Calculated properties

formula; space group; case; theory; result
C2H6O6; P21/c; at 3 GPa; HSE06+D3; lowest zone-center optical phonon frequency (negative if imaginary) 69.89 cm-1
AuAgCl₄; C2/m; +3% uniaxial deformation along [001]; HSE06+D3; "theoretical minimum vertical band gap 2.239 eV; strain energy per atom 0.874 meV/atom; applied uniaxial stress (σ > 0 for tension) 0.391 GPa"
PuGe2; C2/c; +0.75% uniaxial strain along [001]; MACE-MPA-0 (machine-learned potential); "strain energy per atom 0.206 meV/atom; applied uniaxial stress (σ > 0 for tension) 0.309 GPa"
W₅Nb₂; R3̄m; -; PBEsol+DMFT; "long-time d-shell moment in the paramagnet (maximum over sites) 0.054 μB; instantaneous d-shell moment (maximum over sites) 1.702 μB; QP mass enhancement 1.021"
Al4ZrTi2O12; R-3; +3% uniaxial strain along [11-20], other dimensions held; rigid-ion Morse (force field); "strain energy per atom 10.89 meV/atom; applied uniaxial stress (σ > 0 for tension) 11.54 GPa"
CsKTi2O12I2; C2; +2.4% biaxial strain in the (001) plane; HSE06; "distance from potassium to the furthest atom in its first coordination sphere 3.018 Å; relative change in the (001) interplanar spacing -2.608 %"
Pd₃AgNb₆; Amm2; -; PBEsol; "electronic density of states near the Fermi level (within about 0.2 eV) 0.774 states/eV per atom; arithmetic mean of the Voigt and Reuss shear moduli 62.67 GPa; E_VRH 169.3 GPa; ν_VRH 0.351; longitudinal sound speed in the polycrystalline material 5.261 km/s; transverse wave speed cT in a polycrystalline solid 2.520 km/s"
C₁₀H₇F₂N₃O; P1̄; at 1 GPa; r²SCAN+D3(BJ); theoretical minimum vertical band gap 3.363 eV
W4TeS7; R3m; -; rev-vdW-DF2; theoretical energy gap 1.01 eV
Cr5W4; P-3m1; -; r²SCAN; formation energy 0.21 eV atom⁻¹
Sc2Ni3MnGe4; P-4m2; on the lattice of Y2Ni3MnGe4; PBEsol; "electronic density of states near the Fermi level (within about 0.2 eV) 0.621 states/eV per atom; near-EF spin polarization 9.85 %; maximum local spin moment 2.637 μB"
NiCo₃Pt; R3m; +1.5% axial strain along [010] at fixed cross-section; PBEsol+DMFT; "long-time d-shell moment in the paramagnet (maximum over sites) 1.085 μB; instantaneous d-shell moment (maximum over sites) 1.726 μB; QP mass enhancement 2.616"